Calculations on an Y_Hf + V_O complex at the (010)-plane 180° domain wall in Pca2₁ orthorhombic Hf₀.₅Zr₀.₅O₂ (with the tetragonal pattern reversed and the polar layers in register, which is locally Pbca, cations ordered in planes that alternate along c, charge +1, defect at (0, 0, 0) and (0.25, -0.25, -0.25) of the non-polar parent's cell, 3-fold O site, one defect per 53 Å² of wall) with PBEsol on r2SCAN+rVV10 geometries (remark: not checked against measurements; the defect partly reverses its neighbours; the defect changes its form as the wall passes; a layer can be half reversed, so the wall's places are only nominal; the defect's form is only metastable; uncorrected for its images' field, which can attract the wall) yield a binding energy to the wall (positive if they attract) of -0.052 eV.
With HSE06 on r2SCAN+rVV10 geometries, we obtain for C_N at the 180° domain wall parallel to (213̄0) in hexagonal wurtzite AlN (an IDB* with a kink every 2½ cells, whose step moves those kinks, at +2% biaxial strain across the polar axis, charge -1, one defect per 82 Å² of wall) (remark: not checked against measurements; uncorrected for its images' field, which can attract the wall) a binding energy to the wall (positive if they attract) of 0.011 eV and a size of its energy difference between the two domains of 0.000 eV.
Calculations on Sr in place of Hf at the 180° domain wall on (010) in polar orthorhombic (Pca21) HfO2 (with the tetragonal pattern reversed and the polar layers in register, which is locally Pbca, charge -2, defect at (0, 0, 0) of the non-polar parent's cell, one defect per 106 Å² of wall) with r2SCAN+rVV10 (remark: not checked against measurements; uncorrected for its images' field, which can attract the wall) yield a binding energy to the wall (positive if they attract) of 0.109 eV and a size of its energy difference between the two domains of 0.000 eV.
With r2SCAN+rVV10, we obtain for V_O point defect at the 180° DW on (100) in o-ZrO₂ (Pca2_1) (with the tetragonal pattern kept and the polar layers in register, charge 0, defect at (0.25, 0.75, 0.25) of the non-polar parent's cell, 3-fold O site, one defect per 51 Å² of wall) (remark: not checked against measurements; the wall slides freely from some places; the fixed cell favours places midway through a step) a binding energy to the wall (positive if they attract) of 0.182 eV.
Calculations on nitrogen substituted on the oxygen site at the 180° domain wall on (010) in ferroelectric Pca2_1 HfO₂ (with the tetragonal pattern kept and the polar layers in register, charge -1, defect at (0.25, 0.25, 0.25) of the non-polar parent's cell, 4-fold O site, one defect per 53 Å² of wall) with r2SCAN+rVV10 (remark: not checked against measurements; uncorrected for its images' field, which can attract the wall) yield a binding energy to the wall (positive if they attract) of 0.005 eV and a size of its energy difference between the two domains of 0.001 eV.
With r2SCAN+rVV10, we obtain for hydrogen substituted on the oxygen site at the 180° domain wall on (100) in ferroelectric Pca2_1 Hf₀.₅Zr₀.₅O₂ (with the tetragonal pattern reversed and the polar layers in register, cations ordered in planes that alternate along c, charge +1, defect at (0.25, 0.75, 0.25) of the non-polar parent's cell, 3-fold O site, one defect per 51 Å² of wall) (remark: not checked against measurements; the two domains differ here, though by symmetry they shouldn't; the wall doesn't stay at some places; the wall slides freely from some places; uncorrected for its images' field, which can attract the wall) a binding energy to the wall (positive if they attract) of 0.347 eV.
With LDA on r2SCAN+rVV10 geometries, we obtain for wurtzite ZnO, 180° DW, (213̄0) wall plane, V_Zn at the wall (an IDB* with a kink every 2½ cells, whose step moves those kinks, charge -2, one defect per 89 Å² of wall) (remark: not checked against measurements; uncorrected for its images' field, which can attract the wall) a binding energy to the wall (positive if they attract) of 0.365 eV and a size of its energy difference between the two domains of 0.000 eV.
Calculations on the Mn_Ti–V_O defect complex at the 180° (100) domain wall in tetragonal PbTiO₃ (with a and b clamped to SrTiO3, charge 0, defect at (0.5, 0.5, 0.5) and (0.5, 0.5, 0) of the non-polar parent's cell, one defect per 65 Å² of wall) with PBEsol on r2SCAN+rVV10 geometries (remark: not checked against measurements; the defect partly reverses its neighbours; the wall slides freely from some places; the wall is held partway through a step, so it depends on the defects' spacing) yield a binding energy to the wall (positive if they attract) of 0.094 eV.
With HSE06 on r2SCAN+rVV10 geometries, we obtain for Mg in place of Al at the 180° domain wall on (21-30) in wurtzite AlN (an IDB* with a kink every 2½ cells, whose step moves those kinks, at -2% biaxial strain across the polar axis, charge -1, one defect per 81 Å² of wall) (remark: not checked against measurements; a deeper place may be missing; uncorrected for its images' field, which can attract the wall) a binding energy to the wall (positive if they attract) of 0.048 eV.
Calculations on germanium substituted on the zirconium site at the 180° domain wall on (010) in ferroelectric Pca2_1 ZrO₂ (with the tetragonal pattern kept and the polar layers in register, charge 0, defect at (0, 0, 0) of the non-polar parent's cell, one defect per 54 Å² of wall) with r2SCAN on r2SCAN+rVV10 geometries (remark: not checked against measurements; the wall slides freely from some places) yield a binding energy to the wall (positive if they attract) of 0.668 eV.
Calculations on aluminum substituted on the hafnium site at the 180° domain wall on (100) in ferroelectric Pca2_1 HfO₂ (with the tetragonal pattern kept and the polar layers in register, charge -1, defect at (0, 0, 0) of the non-polar parent's cell, one defect per 51 Å² of wall) with LDA on r2SCAN+rVV10 geometries (remark: not checked against measurements; the fixed cell favours places midway through a step; uncorrected for its images' field, which can attract the wall) yield a binding energy to the wall (positive if they attract) of 0.106 eV.
With PBEsol on r2SCAN+rVV10 geometries, we obtain for Si in place of Al at the 180° domain wall on (10-10) in wurtzite AlN (the zigzag inversion boundary IDB*, at +2% biaxial strain across the polar axis, charge +1, one defect per 93 Å² of wall) (remark: not checked against measurements; uncorrected for its images' field, which can attract the wall) a binding energy to the wall (positive if they attract) of 0.075 eV and a size of its energy difference between the two domains of 0.000 eV.
Calculations on an Al_Zr + V_O complex at the (010)-plane 180° domain wall in Pca2₁ orthorhombic ZrO₂ (with the tetragonal pattern reversed and the polar layers in register, which is locally Pbca, charge +1, defect at (0, 0, 0) and (-0.25, -0.25, 0.25) of the non-polar parent's cell, 3-fold O site, one defect per 54 Å² of wall) with r2SCAN+rVV10 (remark: not checked against measurements; uncorrected for its images' field, which can attract the wall) yield a binding energy to the wall (positive if they attract) of 0.038 eV and a size of its energy difference between the two domains of 0.001 eV.
Calculations on yttrium substituted on the zirconium site at the 180° domain wall on (010) in ferroelectric Pca2_1 ZrO₂ (with the tetragonal pattern kept and the polar layers in register, charge -1, defect at (0, 0, 0) of the non-polar parent's cell, one defect per 54 Å² of wall) with LDA on r2SCAN+rVV10 geometries (remark: not checked against measurements; uncorrected for its images' field, which can attract the wall) yield a binding energy to the wall (positive if they attract) of 0.207 eV and a size of its energy difference between the two domains of 0.001 eV.
With r2SCAN+rVV10, we obtain for Gd in place of Hf paired with a vacancy of O at the 180° domain wall on (010) in polar orthorhombic (Pca21) HfO2 (with the tetragonal pattern reversed and the polar layers in register, which is locally Pbca, charge +1, defect at (0, 0, 0) and (0.25, -0.25, -0.25) of the non-polar parent's cell, 3-fold O site, one defect per 53 Å² of wall) (remark: not checked against measurements; the defect partly reverses its neighbours; the defect changes its form as the wall passes; a layer can be half reversed, so the wall's places are only nominal; the defect's form is only metastable; uncorrected for its images' field, which can attract the wall) a binding energy to the wall (positive if they attract) of -0.059 eV.
With LDA on r2SCAN+rVV10 geometries, we obtain for an Al_Hf + V_O complex at the (010)-plane 180° domain wall in Pca2₁ orthorhombic Hf₀.₅Zr₀.₅O₂ (with the tetragonal pattern kept and the polar layers in register, cations ordered in planes that alternate along c, charge +1, defect at (0, 0, 0) and (-0.25, -0.25, -0.25) of the non-polar parent's cell, 3-fold O site, one defect per 53 Å² of wall) (remark: not checked against measurements; the defect partly reverses its neighbours; the wall slides freely from some places; uncorrected for its images' field, which can attract the wall) a binding energy to the wall (positive if they attract) of 0.958 eV.